First-principles data

At the DFT-PBEsol level, MnIn2AlO6 (R3) shows a net magnetic moment of 0.4 μB/atom.